First-principles data

Within r²SCAN+rVV10, neutral cobalt on the lithium site in lithium cobalt(II) phosphate (space group C2/c) (pure-element reservoirs, 42-atom supercell) is found to have a formation energy of 4.05 eV.

Within MACE-MPA-0 (machine-learned potential), neutral nitrogen in an interstitial position in ScHf3Al8 (space group P3m1) (pure-element reservoirs, 36-atom supercell) is found to have a formation energy of -1.35 eV.

Within PET-OMat-S (machine-learned potential), the neutral indium vacancy in Ti3Rh2In3 (space group P-62m) (pure-element reservoirs, 24-atom supercell) is found to have a formation energy of 1.66 eV.

Within optPBE-vdW, neutral gold on the antimony site in SrAu4Sb (space group F-43m) (pure-element reservoirs, 24-atom supercell) is found to have a formation energy of -0.15 eV.

Neutral zinc on the gallium site (site 5 of 6) in ZnGa6SnN8 (space group Pm) (pure-element reservoirs, 32-atom supercell) was studied in HSE06 (remark: doubtful: it includes the strain energy of another functional's geometry), where its formation energy equals 2.73 eV.

Within r²SCAN+rVV10, a neutral F interstitial in CsNaPbF6 (space group P312) (27-atom cell, from the pure elements) is found to have a formation energy of 0.23 eV.

Neutral platinum on the gallium site (5-fold site) in La2Pt4ZnGa3 (space group P-4m2) (pure-element reservoirs, 30-atom supercell) was studied in HSE06 (remark: doubtful: it includes the strain energy of another functional's geometry), where its formation energy equals 0.47 eV.

The neutral niobium vacancy in Nb2CuSn (space group P4/mmm) (pure-element reservoirs, 32-atom supercell) was studied in HSE06 (remark: doubtful: it includes the strain energy of another functional's geometry), where its formation energy equals 1.71 eV.

Within r2SCAN, the neutral lanthanum vacancy in La2Pd4Sb3As (space group P-4m2) (pure-element reservoirs, 30-atom supercell) is found to have a formation energy of 4.50 eV.

Within PET-OMAD-S (machine-learned potential), the neutral rhodium vacancy (5-fold site) in YRh2As2 (space group P4/nmm) (pure-element reservoirs, 30-atom supercell) is found to have a formation energy of 0.94 eV.

Within r2SCAN, a neutral Fr vacancy in Fr2TaSCl5 (space group I4mm) (36-atom cell, from the pure elements) is found to have a formation energy of 5.44 eV.

Neutral aluminum on the tantalum site (site 2 of 3) in Zr3Ta3Al2C4 (space group P3m1) (pure-element reservoirs, 36-atom supercell) was studied in PBEsol, where its formation energy equals 2.10 eV.

Within r²SCAN+rVV10, the neutral oxygen vacancy (site 3 of 5) in Fe9O10 (space group P-1) (Fe-rich environment, 38 atoms per supercell) (remark: not the ground state; doubtful: it includes the strain energy of another functional's geometry) is found to have a formation energy of 0.81 eV.

A neutral Al-on-Ir antisite in Zr3Ir2RhAl3 (space group P31m) (27-atom cell, from the pure elements) was studied in r2SCAN, where its formation energy equals 1.43 eV.

The neutral copper vacancy (11-fold site) in AgCu5P (space group P4/mmm) (pure-element reservoirs, 28-atom supercell) was studied in r2SCAN, where its formation energy equals 0.55 eV.

The neutral copper vacancy in AgCu2I4 (space group P-42m) (pure-element reservoirs, 28-atom supercell) was studied in PBEsol, where its formation energy equals 0.75 eV.

The neutral aluminum vacancy in TaW6Al (space group P4/mmm) (pure-element reservoirs, 32-atom supercell) was studied in HSE06 (remark: doubtful: it includes the strain energy of another functional's geometry), where its formation energy equals 3.56 eV.

Within HSE06, neutral magnesium on the gallium site (9-fold site) in BaMg6Ga4 (space group P-6m2) (pure-element reservoirs, 33-atom supercell) (remark: doubtful: it includes the strain energy of another functional's geometry) is found to have a formation energy of 1.55 eV.

Within HSE06, the neutral carbon vacancy (site 6 of 8) in TaSiC2 (space group R3m) (pure-element reservoirs, 48-atom supercell) (remark: doubtful: it includes the strain energy of another functional's geometry) is found to have a formation energy of 0.80 eV.

Within HSE06, neutral iridium on the germanium site in Ca2Ir2GeSi (space group P4mm) (pure-element reservoirs, 24-atom supercell) (remark: doubtful: it includes the strain energy of another functional's geometry) is found to have a formation energy of 1.84 eV.

The neutral calcium vacancy in BaCaZn2Ge2 (space group P-3m1) (pure-element reservoirs, 24-atom supercell) was studied in r2SCAN, where its formation energy equals 3.49 eV.

Neutral chromium on the zirconium site in CrTiZrN3 (space group I4mm) (pure-element reservoirs, 30-atom supercell) was studied in HSE06 (remark: doubtful: it includes the strain energy of another functional's geometry), where its formation energy equals 2.26 eV.

Neutral interstitial gallium in Ga6Al2N5P3 (space group Cm) (pure-element reservoirs, 32-atom supercell) was studied in PET-OMat-S (machine-learned potential), where its formation energy equals 3.68 eV.

Within HSE06, neutral lanthanum on the indium site in MgLaZn2In (space group I-4m2) (pure-element reservoirs, 25-atom supercell) (remark: doubtful: it includes the strain energy of another functional's geometry) is found to have a formation energy of 2.03 eV.

Neutral phosphorus on the antimony site (next to 4 Ga) in Ga5AlP2Sb4 (space group P1) (pure-element reservoirs, 24-atom supercell) was studied in HSE06 (remark: doubtful: it includes the strain energy of another functional's geometry), where its formation energy equals -0.28 eV.

Within HSE06, a neutral Nb-on-Au antisite in Nb5Au2 (space group I4/mmm) (35-atom cell, Au-rich) (remark: doubtful: it includes the strain energy of another functional's geometry) is found to have a formation energy of 0.92 eV.

Within LDA, the neutral manganese vacancy in CaMnNiP2 (space group I-4m2) (pure-element reservoirs, 25-atom supercell) (remark: doubtful: it includes the strain energy of another functional's geometry) is found to have a formation energy of 0.69 eV.

Neutral yttrium on the magnesium site in MgY2S4 (space group Cmc21) (pure-element reservoirs, 28-atom supercell) was studied in HSE06 (remark: doubtful: it includes the strain energy of another functional's geometry), where its formation energy equals -1.22 eV.

Within PET-OMat-S (machine-learned potential), the neutral nitrogen vacancy (site 1 of 6) in Mg3Y2Si3N8 (space group Pm) (pure-element reservoirs, 32-atom supercell) is found to have a formation energy of 2.61 eV.

Neutral nitrogen in an interstitial position in PdAu3Al (space group C2/m) (pure-element reservoirs, 30-atom supercell) was studied in OFR2 (remark: doubtful: it includes the strain energy of another functional's geometry), where its formation energy equals 1.25 eV.

Within HSE06, the neutral cadmium vacancy in RaCdSbF (space group P4/nmm) (pure-element reservoirs, 32-atom supercell) (remark: doubtful: it includes the strain energy of another functional's geometry) is found to have a formation energy of 1.93 eV.

A neutral Zr-on-Ta antisite in ZrTiTa2Si8 (space group Amm2) (36-atom cell, from the pure elements) was studied in r2SCAN, where its formation energy equals -1.13 eV.